Simulation summary

| crystal | symmetry | case | functional | remark | result |
|---|---|---|---|---|---|
| rutile SnO2 | P42/mnm | Ni on Sn's site, charge -1, spin 3/2, about D2h symmetry, nucleus: O with 1 Ni at 2.01 Å and 2 Sn at 2.05 Å, 2.01 Å from the atom with the most spin, mean of 2 alike | HSE06 | the ground state is unsure | ¹⁷O isotropic hyperfine coupling constant -24.7 MHz; anisotropic ¹⁷O hyperfine coupling constant b (A∥ = a + 2b) -4.19 MHz; ¹⁷O CQ 6.12 MHz; asymmetry parameter η 0.02; N↑ − N↓ in the atom's Voronoi cell 0.131 electrons; atomic s spin population ρs (PAW sphere) 0.009 electrons |
| bare Cu2O(111) surface | - | band of the Cu-O stretch of O bonded to three Cu and Hf (mixed with the antisymmetric Hf-O stretch of O bonded to three Cu and Hf; the lower in wavenumber of 2 such; one mode per cell) at the reacting site after the step HfCl4 → HfCl3* + Cl*, cell covering 1.2 square nanometres | r²SCAN+rVV10 | such values missed their lab check in r2SCAN+rVV10; another termination may be more stable; the product may have lower forms | ν̃_harm 656 cm^-1 |
| HZO | No. 2 | Au interstitial (Au_i), ordered alloy | r²SCAN with HSE06 band edges | a lower state may be missing; spin-orbit coupling matters here, and is left out; less sure for a partly filled d or f shell; the carriers may be the host's own; the host's gap may be too narrow | (+/-) thermodynamic transition level above the valence band edge 3.64 eV; (+/-) thermodynamic transition level below the conduction band edge 1.74 eV |
| (Sc, P) co-doped anatase TiO2 (1 Sc_Ti + 1 P_Ti in 16 f.u.) | - | minimum-energy configuration among those examined, at zero applied stress | r²SCAN+rVV10 | this method missed its lab check; these methods wrongly put other TiO2 phases below rutile | relative phase energy E − E(rutile) -15.4 meV per formula unit |
| Ga vacancy near the pseudomorphic Al0.5Ga0.5N/GaN(0001) interface | - | 3.6 Å into the GaN from interface 1 (Ga-face (0001) GaN against Al0.5Ga0.5N), site bonded to 4 N | TASK | one site in one model; the defect moves or rebonds away from this site; the same calculation in HSE06 missed its lab check | (+3/0) charge transition level above the VBM of GaN 0.07 eV |
| α-quartz silica | - | defect pair of a Zr substitutional on Si and a P substitutional on Si (Zr_Si–P_Si), charge 0, spin 1/2, about C1 symmetry, nucleus: O with 1 Si at 1.63 Å, 1 P at 1.73 Å and 1 Zr at 2.76 Å, 1.73 Å from the atom with the most spin | DD-PBE0 on HSE06 geometries | this charge is never the stable one | ¹⁷O isotropic hyperfine coupling constant -159 MHz; anisotropic ¹⁷O hyperfine coupling constant b (A∥ = a + 2b) -28.0 MHz; ¹⁷O CQ -5.94 MHz; N↑ − N↓ in the atom's Voronoi cell 0.173 electrons |
| adatom of phosphorus on the (0001)-oriented titanium surface | - | P coverage 1.9 atoms/nm², lowest-energy site | rev-vdW-DF2 | magnetic, but relaxed without spin | ν_min(P) (lowest of 3 modes, fixed host) 145 cm^-1; middle of the three vibrational frequencies of P (host atoms fixed) 245 cm^-1; frequency ν of the stiffest of the three localized P modes with the host held fixed 289 cm^-1 |
| amorphous ternary oxide containing indium and gallium in a mole ratio of 1 to 5 | - | O atom (bonded to 1 In and 2 Ga; 2.91 Å from the defect) (the lower in coupling of 2 such) at an O vacancy (charge +2; the missing O was bonded to 1 In and 2 Ga; nearest metals In at 1.9 Å, Ga at 2.0 Å, Ga at 2.6 Å, Ga at 2.7 Å and In at 3.3 Å) | r2SCAN | such values missed their lab check; a learned potential made the glass; includes a lasting rearrangement of the glass; the sign means little, as η is near 1 | C_Q (e²qQ/h) of ¹⁷O 3.90 MHz; electric field gradient asymmetry parameter 0.99 |
| free-standing (001) slab of tetragonal (P42/nmc) HfO2 with 6 cation layers | - | orientation given for a 3.6 × 3.6 × 5.2 Å bulk cell, each surface carrying 4 adsorbed H2O per 25 Å² | r²SCAN+rVV10 | not checked against measurements; the bare film is only metastable; it may have no barrier to the lower form; some molecules are loosely bound and turn easily; sensitive to the arrangement of H; only metastable | IP − IP_bare (each from the bulk valence band edge and averaged over both faces) -0.77 eV |
| reaction Ti(N(CH3)2)3(Cp)* → Ti(N(CH3)2)2(Cp)* + N(CH3)2* on Si-terminated TiSi(210) (axes b < c < a) | - | - | rev-vdW-DF2 | - | breaking Ti-N bond distance at the TS 3.21 Å; ν_imag of the transition state (magnitude, slab frozen) 44 cm^-1; net adsorbate charge at the transition state from Bader analysis -0.07 e; ZPE correction to Ea,fwd 0.04 eV |
| ScAl | No. 221 | Sb substitutional on Sc (Sb_Sc) | r2SCAN | not checked against measurements; may not be converged with the cell's size | heat of solution of antimony (references: bulk Sb and bulk Sc) 2.03 eV |
| gaseous AlCl2(NHMe) | - | name: dichloro(methylamido)aluminium | binary-encounter-Bethe (BEB) theory on G0W0 levels//ωB97X-D3(BJ) | not checked against measurements | Maxwellian electron-impact ionization rate coefficient at Te = 2 eV 2.9e-16 m³/s; Maxwellian electron-impact ionization rate coefficient at Te = 3 eV 2.7e-15 m³/s; Maxwellian electron-impact ionization rate coefficient at Te = 5 eV 1.9e-14 m³/s; Maxwellian electron-impact ionization rate coefficient at Te = 10 eV 1e-13 m³/s |
| monoclinic ZrO2 | P21/c | C on O's site next to Sc on Zr's site, charge 0, spin 1/2, on the O site with 3 Zr at a mean 2.09 Å, about C1 symmetry, nucleus: Zr with 6 O at 2.11 to 2.29 Å and 1 C at 2.22 Å, 2.22 Å from the atom with the most spin | DD-PBE0 on HSE06 geometries | this charge is never the stable one; the isotropic part lacks core polarization | ⁹¹Zr anisotropic hyperfine coupling constant b (A∥ = a + 2b) -3.65 MHz |
| bare TiN(100) surface | - | Cl atom (bonded to Ga, and to Ti of the surface) of intact adsorbed GaCl3, coverage = 0.86/nm2 | RPBE ΔSCF on r²SCAN+rVV10 geometries | its lab check passed, but had no case like this; partly dissociated, with a bond stretched by over 18%; at best metastable, as a reacted form is lower | Cl 2p3/2 core-level binding energy (CLBE, Fermi-level reference, aligned to one measured peak) 198.43 eV |
| gaseous RuCp | - | name: (cyclopentadienyl)ruthenium | binary-encounter-Bethe (BEB) theory on G0W0 levels//ωB97X-D3(BJ) | not checked against measurements | total electron impact ionisation cross-section at 8 eV 0.976 Å²; total electron impact ionisation cross-section at 10 eV 2.56 Å²; total electron impact ionisation cross-section at 12 eV 4.34 Å²; total electron impact ionisation cross-section at 15 eV 7.13 Å²; total electron impact ionisation cross-section at 20 eV 11.4 Å²; total electron impact ionisation cross-section at 30 eV 17.0 Å² |
| Si(100)-(2×1), with one F on each dimer atom | - | surface Si atom (bonded to F, and to 2 F and N of the adsorbate; 0.4 Å below the adsorbate-free surface's top heavy atom) beside reacted NF3 (split into N (on Si) and 3 × F (on Si)), coverage 0.85 per nm² | r²SCAN+rVV10 | other products may be lower | Si–F bond length 1.58 Å; shortest Si(surface)–F(adsorbate) bond length 1.56 Å; max. Si-F bond length (substrate-adsorbate) 1.58 Å; r(Si_surf–N_ads) 1.71 Å |
| cleavage of the Ge-H bond of Ge(GeH3)3-H (a cluster model of germanium) by HF2⁻ with NH4⁺ in aqueous solution | - | adduct-free direct pathway, 1 M etchant as a preformed complex, 3 added explicit waters | PBE0-D3(BJ)/SMD//B3LYP-D4 | this method missed its lab check; the change with temperature is unreliable; ωB97M-V's barriers for Ge and SiGe are far above those from measured etch rates | log₁₀(k_TST/s⁻¹) per bond (80 °C, [preassociated etchant] = 1 M) -8.2 |
| GaSb | F-43m | recoiling Ga atom, bonded to 4 Sb, 144-atom cell at 0 K, kicked along [0.34 0.92 -1], 49° from pointing at a bonded neighbour, on a line that passes 1.1 Å from the Ga atom 4.2 Å ahead, one trajectory after a recoil of 6.91 eV | r²SCAN molecular dynamics | - | primary knock-on atom (PKA) kinetic energy Ek at a simulation time of 5.19 fs 6.73 eV; primary knock-on atom (PKA) kinetic energy Ek at a simulation time of 7.79 fs 6.54 eV; primary knock-on atom (PKA) kinetic energy Ek at a simulation time of 13.14 fs 5.99 eV; primary knock-on atom (PKA) kinetic energy Ek at a simulation time of 18.74 fs 5.33 eV; primary knock-on atom (PKA) kinetic energy Ek at a simulation time of 27.8 fs 4.49 eV; primary knock-on atom (PKA) kinetic energy Ek at a simulation time of 40.91 fs 3.94 eV |
| bare (111)-oriented iridium surface | - | ordered monolayer of the carboxylic acid C7H6O2 (R-COOH → RCOO* + ½ H2, R = phenyl), grafting density 4.49 molecules/nm², 2 per simulation cell | r²SCAN+rVV10 on rev-vdW-DF2 geometries | not checked against measurements; a thicker slab probably binds a little more strongly | grafting energy per molecule from the vapour onto the ungrafted surface (favourable when negative) -1.30 eV |
| hydroxylated α-Al2O3(0001) surface bearing 15.3 bridging OH per nm² | - | reaction O-H* + Ta(NtBu)(NMe2)3 → O-Ta(NtBu)(NMe2)2* + HNMe2 (first ligand exchange), calculated in a cell of 1.37 square nanometers | rev-vdW-DF2//r²SCAN+rVV10 | not checked against measurements | adsorption energy E_ads of the reactant (negative = exothermic) -0.93 eV; energy of the separated products relative to the separated reactants for the best site identified -1.73 eV; reaction energy ΔE from non-interacting reactants to adsorbed products, desorption not included -0.28 eV |
| amorphous In-Ga-Zn-O (In:Ga:Zn = 1:2:1) | - | Zn atom (bonded to 5 O; 2.80 Å from the defect) at interstitial H (charge +1; as a hydroxyl; nearest metals Ga at 2.4 Å, Ga at 2.8 Å, Ga at 2.8 Å, Zn at 2.8 Å and Ga at 2.9 Å) | r2SCAN | not checked against measurements; a learned potential made the glass; includes a lasting rearrangement of the glass; without the cell's charged background, about 0.2 eV higher per unit of positive charge; with the core hole its sign may differ | initial-state Zn 1s core-level shift (CLS) from the mean Zn binding energy in the defect-free film -0.24 eV; Zn 1s binding energy shift without final-state effects, relative to the same atom in the absence of the defect 0.28 eV |
| single Ga adatom on suspended single-layer 1H-MoS2 in which one vertical S pair is replaced by O | - | as adsorbed, periodic sheet model with 81 atoms | r²SCAN+rVV10 | the spin state depends on the k-mesh | E_HOMO − E_vac (atom side) -4.34 eV; LUMO energy relative to the vacuum level on the atom's side -4.25 eV |
| a 6-atom Re cluster on bare GaN(10-10) | - | lowest form found, unreacted with the surface | PBEsol | the same calculation in r2SCAN+rVV10 missed its lab check; a larger cell may hold a lower, longer shape; rests on an intact structure that is metastable against reacting with the surface; the flat form isn't level | average adatom–adatom binding energy per atom of the cluster, isolated-adatom reference (positive = attractive) 2.25 eV; energy per atom relative to the bulk metal 2.53 eV; mean adsorption energy per atom relative to free atoms (positive = exothermic) 6.25 eV; E_4 + E_2 − EN (adsorbed clusters, N the total number of atoms) 4.23 eV; E_3 + E_3 − EN (adsorbed clusters, N the total number of atoms) 5.05 eV |
| bare (110)-oriented tantalum surface | - | ordered monolayer of the thiol C6HF5S (R-SH → RS* + ½ H2, R = pentafluorophenyl), grafting density 3.72 molecules/nm², 2 per simulation cell | rev-vdW-DF2 | this kind of calculation missed its lab check; a packing with broken molecules is lower, so the layer may not last | ML thickness (top atom of uncoated substrate to top atom of film, leaving out H) 7.5 Å |
| amorphous InGaZnO4 slab, bare before 3.4 HBr per nm² were added | - | recoil ejection of Br from the surface, 4.614 eV Br recoil perpendicular to and away from the surface, outermost site, 1 Br–In surface bond, cell area 1.16 nm², 0 K, one run | r²SCAN molecular dynamics | the fragment may still share charge with the slab where its flight was stopped; a learned potential made the glass | change in potential energy ΔU at t = 16.3 fs 0.48 eV; change in potential energy ΔU at t = 32.8 fs 1.17 eV; change in potential energy ΔU at t = 50.8 fs 1.77 eV; change in potential energy ΔU at t = 73.3 fs 2.31 eV; change in potential energy ΔU at t = 97.3 fs 2.71 eV; change in potential energy ΔU at t = 124.3 fs 2.98 eV |
| Bi_5 adsorbed on the (2×1) O/Mo(110) surface with 0.50 ML O in triply coordinated sites | - | minimum-energy configuration found, non-reacted with the surface | r²SCAN+rVV10 | this method missed its lab check; a larger cell may hold a lower, longer shape; rests on an intact structure that is metastable against reacting with the surface; the flat form isn't level | average adatom–adatom binding energy per atom of the cluster, isolated-adatom reference (positive = attractive) -0.15 eV; E_(N−1) + E1 − EN (adsorbed clusters and isolated adatom) -0.09 eV; mean adsorption energy per atom relative to free atoms (positive = exothermic) 2.77 eV; E_3 + E_2 − EN (adsorbed clusters, N the total number of atoms) -0.52 eV |
| hafnium silicate | No. 141 | Ru substitutional on Si (Ru_Si) | r2SCAN | this charge state isn't settled | ruthenium Bader net charge at a total defect charge of +1 1.93 e; ruthenium Bader net charge at a total defect charge of 0 1.70 e; ruthenium Bader net charge at a total defect charge of -2 1.14 e |
| dissociation of adsorbed N2 into 2 N adatoms on Ru(10-15) with NH preadsorbed at 8.9 nm⁻² | - | 1.35 nm² of surface per periodic cell | rev-vdW-DF2 | this method missed its lab check on clean surfaces' barriers; the barrier may be too high, as the path starts above the reactants' lowest state | reaction barrier measured from the adsorbed reactant 0.97 eV; saddle-point energy with respect to the gaseous reactant 0.78 eV; ETS(covered) − ETS(clean), both relative to the gas phase 1.26 eV |
| gas-phase dissociation Ge(NH2)(dmamp) → Ge(NH2) + dmamp | - | dmamp: 1-dimethylamino-2-methyl-2-propoxo | ωB97M-V//ωB97X-D3(BJ) | not checked against measurements | bond dissociation energy (BDE) at 0 K 4.13 eV |
| amorphous In-Ga-Zn oxide (In:Ga:Zn = 3:2:1) | - | O atom (bonded to 2 In and 2 Ga; 3.49 Å from the defect) at an O vacancy with one H 2.0 Å away (charge -1; as H on metal; the missing O was bonded to 3 In and 1 Ga; the metals nearest to the vacant site are Ga at 1.8 Å, In at 1.8 Å, In at 2.2 Å, In at 2.4 Å and Ga at 3.8 Å) | r2SCAN | not checked against measurements; a learned potential made the glass; it may ionize in a larger cell; metals trap two of the electrons, and in HSE06 such forms are almost never as stable as charge +1; without the cell's charged background, about 0.2 eV higher per unit of positive charge; with the core hole its sign may differ | initial-state O 1s core-level shift (CLS) from the mean O binding energy in the defect-free film 0.32 eV; O 1s binding energy shift without final-state effects, relative to the same atom in the absence of the defect -0.05 eV |
| 12.7 N atoms/nm² at the interface between CsCl-type RuAl(110) and CsCl-type RuAl(110) | - | stacking from bottom to top, close-packed rows parallel | LDA + Landauer transport | the same calculation in r2SCAN missed its lab check on sharp joins of pure metals; an idealized interface; its magnetic state is unsure; a lower structure may exist | specific resistance for spin-up electrons 5.70 fΩ m²; spin-down resistance-area product 5.70 fΩ m² |
| Ga2O3 with an amorphous structure | - | O atom (bonded to 3 Ga; 2.75 Å from the defect) at interstitial H (charge +1; as a hydroxyl; nearest metals Ga at 2.4 Å, Ga at 2.4 Å, Ga at 2.6 Å, Ga at 2.7 Å and Ga at 3.4 Å) | r2SCAN | not checked against measurements; a learned potential made the glass; without the cell's charged background, about 0.2 eV higher per unit of positive charge; with the core hole its sign may differ | initial-state O 1s core-level shift (CLS) from the mean O binding energy in the defect-free film 0.37 eV; O 1s binding energy shift without final-state effects, relative to the same atom in the absence of the defect 0.22 eV |